Q: What does DFT-r2SCAN give for Lu4AlGa3C4 (space group Cm)?
A: The average distance from Al to its 2 nearest neighbors is 2.034 Å.

Task: estimate the DFT-HSE06 result for Al5N3As2 (space group C2, no. 5).
Answer: average distance from Al to its 2 nearest neighbors 1.942 Å